DFT results

Formula & System & Theory & Remark & Result \\
\hline
bare Mo(110) & reaction AlCl3 → AlCl* + Cl* + Cl* at a full inhibitor layer of aniline (bound by aniline → C6H6N* + ½ H2; 2.6 per nm²), less one molecule per cell,, 1.54 nm² cell, gas at 10 Pa & transition-state theory on r²SCAN+rVV10 & not checked against measurements; with estimated vibrations & log10(ν / s⁻¹) of the reaction out of the adsorbed state at 250 °C 13.1; log10 of the forward rate constant from the adsorbed state (s⁻¹) at 250 °C 8.9 \\
bare Cu(111) & reaction HfCl4 → HfCl3* + Cl* at a full inhibitor layer of butanoic acid (bound by nPrCOOH → C4H7O2* + ½ H2; 6.1 per nm²), less one molecule per cell,, 1.48 nm² cell & r²SCAN+rVV10 & the inhibitors move aside, over an unknown barrier & Bader net atomic charge of the reacting Hf at the saddle point 2.45 e; Bader net atomic charge of the reacting Cl at the saddle point -0.58 e \\
W(110), with half a layer of O in threefold hollows (2×1) & reaction MoCl5 → MoCl4* + Cl*, 1.13 nm² cell, gas at 10 Pa & transition-state theory on optB88-vdW//r²SCAN+rVV10 & r2SCAN+rVV10 missed its lab check on sticking probabilities; an upper limit; no saddle was found & log10 of the reactive sticking probability at 250 °C 0.0 \\
amorphous HfO$_{2}$ with 6.7 OH/nm² & reaction O-[C3H9Si]* + HfI4 → O-HfI3* + [C3H9Si]I at a full inhibitor layer of (dimethylamino)trimethylsilane (bound by SiMe3(NMe2) + H* → SiC3H9* + C2H7N; 2.5 per nm²), cell footprint 1.19 nm² & r²SCAN+rVV10 & one patch of a glass that a learned potential made & d$_{TS}$(Si–I), reacting atoms 3.03 Å; d$_{TS}$(Hf–O), reacting atoms 1.98 Å; d$_{TS}$(Si–O), reacting atoms 2.18 Å; d$_{TS}$(Hf–I), reacting atoms 2.85 Å \\
amorphous SiO$_{2}$ with 4.1 OH/nm² & reaction O-H* + SiHCl3 → O-SiHCl2* + HCl, 1.45 nm² surface unit cell, gas-phase pressure of 10 Pa & transition-state theory on ωB97M-V//r²SCAN+rVV10 & r2SCAN+rVV10 missed its lab check on sticking probabilities; a lower path may exist; one patch of a glass that a learned potential made; the adsorbed and transition states count from slightly different forms of the surface; the reference surface relaxed to a lower form; the slab has a lower form & Arrhenius activation energy at 250 °C, relative to the adsorbed state 0.89 eV \\
bare Ru(0001) & tricarbonyl(trimethylenemethane)ruthenium adsorbed on a full inhibitor layer of (dimethylamino)dimethyl(3,3,3-trifluoropropyl)silane (bound by SiMe2(C2H4CF3)(NMe2) → SiC7H15NF3* + ½ H2; 1.9 per nm²), less one molecule per cell,, 1.57 nm² cell & rev-vdW-DF2//r²SCAN+rVV10 & not checked against measurements & molecular adsorption energy (negative if bound) -0.96 eV \\
clean TiN (100) facet & bis(ethylcyclopentadienyl)ruthenium adsorbed on a full inhibitor layer of p-toluidine (bound by toluidine → C7H8N* + ½ H2; 5.6 per nm²), cell footprint 1.78 nm² & transition-state theory on optB88-vdW//r²SCAN+rVV10 & not checked against measurements; with estimated vibrations & decadic logarithm of the molecular desorption rate constant in s⁻¹ at 150 °C 10.6; decadic logarithm of the molecular desorption rate constant in s⁻¹ at 250 °C 12.1; decadic logarithm of the molecular desorption rate constant in s⁻¹ at 350 °C 13.0 \\
amorphous Al$_{2}$O$_{3}$ with 7.2 OH/nm² & MoO2Cl2 adsorbed on a full inhibitor layer of butylsilane (bound by SiH3(nBu) + H* → SiC4H11* + H2; 2.7 per nm²), cell footprint 1.11 nm² & ωB97M-V//r²SCAN+rVV10 & not checked against measurements; one patch of a glass that a learned potential made; the slab has a lower form & molecular adsorption energy (negative if bound) -0.83 eV \\